Formula & Space group & Case & Functional & Remark & Result \\
\hline
niobium boride (Nb₃B₄) & Immm, orthorhombic & - & PBEsol + Boltzmann transport & the same calculation in r2SCAN missed its lab check & phonon-limited resistivity at 373 K (along a) 10.0 μΩ cm; phonon-limited resistivity at 373 K (along b) 13.0 μΩ cm; phonon-limited resistivity at 373 K (along c) 14.3 μΩ cm; phonon-limited resistivity at 373 K (averaged over directions) 12.2 μΩ cm \\
ZrSiO4 & I41/amd & Y on Zr's site next to interstitial H, charge -1, spin 1/2, about C1 symmetry, nucleus: Zr with 8 O at 2.16 to 2.35 Å and 1 H at 2.55 Å, with the most spin & PBEsol on HSE06 geometries & this charge is never the stable one & net spin on the atom (in its Voronoi cell) 0.512 electrons \\
AlI3 adsorbed on Al/Ir-terminated IrAl(110) precovered with 2.9 PF3 per nm² & - & 1.02 nm² cell & r²SCAN+rVV10//rev-vdW-DF2 & the same calculation in rev-vdW-DF2 missed its lab check on clean surfaces; an adsorbed state may be short-lived & adsorption energy (negative if bound) -3.20 eV \\
β-PbF₂ (111) surface & - & reaction Pb* + 2 F* + HNMe2(g) → Pb vacancy + PbF(NMe2)(g) + HF(g) at a top Pb atom (originally bonded to 7 F), 1.35 nm² cell & RPBE//r²SCAN+rVV10 & r2SCAN+rVV10 missed its lab check on which materials etch; may include a rearrangement of the surface; the vacancy's form may be peculiar to r2SCAN+rVV10 & overall reaction energy per atom removed 3.74 eV \\
quartz (silica) & P3₂21, trigonal & vacant O site complexed with a vacant O site, net spin 1 μB at charge +1 and 0 μB at charge 0, in a metastable form at charge 0 & r2SCAN & one charge is never the lowest (negative U); such values missed their lab check & relaxation energy (charge +1, from the geometry of charge 0) 1.27 eV; Huang Rhys factor (charge +1, from the geometry of charge 0) 29; effective phonon energy (charge +1, along the +1/0 configuration coordinate) 36 meV; relaxation energy (charge 0, from the geometry of charge +1) 1.26 eV; Huang Rhys factor (charge 0, from the geometry of charge +1) 26; effective phonon energy (charge 0, along the +1/0 configuration coordinate) 41 meV \\
baddeleyite-type hafnia & - & N substituting for O complexed with Ta substituting for Hf, charge -1, spin 1/2, on the O site with 4 Hf at a mean 2.20 Å, about C1 symmetry, nucleus: N with 3 Hf at 2.11 to 2.16 Å and 1 Ta at 2.12 Å, part of the defect, 2.12 Å from the atom with the most spin & PBEsol on HSE06 geometries & - & isotropic ¹⁴N hyperfine coupling a -1.63 MHz; axial ¹⁴N hyperfine coupling b (A∥ = a + 2b) 1.20 MHz; quadrupole coupling eQVzz/h of ¹⁴N -0.74 MHz; net spin on the atom (in its Voronoi cell) 0.029 electrons \\
amorphous Ga-Zn oxide (Ga:Zn = 1:5) & - & O atom (bonded to 4 Zn; 3.86 Å from the defect) at an O vacancy (charge 0; the missing O was bonded to 1 Ga and 3 Zn; nearest metals Zn at 1.5 Å, Zn at 1.6 Å, Zn at 1.6 Å, Ga at 2.6 Å and Zn at 3.2 Å) & HSE06 on r²SCAN geometries & such values missed their lab check; a learned potential made the glass & quadrupole coupling C_Q of ¹⁷O 3.57 MHz \\
GaN (P63mc) with Hf on 6.25% of the Ga sites (2.7×10²¹ cm⁻³) & - & periodic array of neutral dopants, at the undoped r2SCAN lattice, no spin-orbit coupling & TASK on r²SCAN geometries & not checked against measurements & Fermi level above the conduction band edge (undoped host with as many electrons in jellium) 1.920 eV \\